anti-CdI2-type dititanium oxide
functional: rev-vdW-DF2
d_min(O-O): 2.961 Å
closest O-Ti contact: 2.132 Å
d_min(Ti-Ti): 2.813 Å

ε-titanium monoxide
functional: rev-vdW-DF2
d_min(O-O): 2.659 Å
closest O-Ti contact: 1.968 Å
d_min(Ti-Ti): 2.857 Å

RhO2 in P42/mnm
functional: rev-vdW-DF2
remark: open d shells are described poorly without a U
d_min(O-O): 2.456 Å
closest O-Rh contact: 1.954 Å
d_min(Rh-Rh): 3.104 Å

tantalum dioxide (TaO2) in I4_1/a
functional: rev-vdW-DF2
d_min(O-O): 2.698 Å
closest O-Ta contact: 1.958 Å
d_min(Ta-Ta): 2.709 Å

(-112) twin boundary in the monoclinic phase of ZrO2
functional: DFT (r2SCAN)
remark: a lower structure may exist; may depend on the cell's size
smallest O-O interatomic spacing: 2.45 Å
O-Zr distance of closest approach: 1.96 Å
smallest Zr-Zr interatomic spacing: 3.28 Å

(311) twin boundary in rutile TiO2
functional: DFT (r2SCAN)
remark: may depend on the cell's size
smallest O-O interatomic spacing: 2.47 Å
O-Ti distance of closest approach: 1.79 Å
smallest Ti-Ti interatomic spacing: 2.84 Å

(311) twin boundary in rutile SnO2
functional: DFT (r2SCAN)
smallest O-O interatomic spacing: 2.57 Å
O-Sn distance of closest approach: 1.94 Å
smallest Sn-Sn interatomic spacing: 2.90 Å